{"formula": "CaAuGa6", "sg": "P4/mmm", "xc": "DFT-PBEsol", "remark": "without LO-TO splitting", "maximum zone-center phonon frequency (no LO-TO splitting) [cm-1]": 248}
{"formula": "Co3Si", "sg": "Fm-3m", "xc": "DFT-PBEsol", "remark": "without LO-TO splitting", "maximum zone-center phonon frequency (no LO-TO splitting) [cm-1]": 326}
{"formula": "MnPt2Ga", "sg": "P4/mmm", "xc": "DFT-HSE06", "remark": "not the ground state; without LO-TO splitting", "maximum zone-center phonon frequency (no LO-TO splitting) [cm-1]": 227}
{"formula": "Hf3NbN4", "sg": "P-6m2", "xc": "MACE-MPA-0 (machine-learned potential)", "remark": "without LO-TO splitting", "maximum zone-center phonon frequency (no LO-TO splitting) [cm-1]": 608}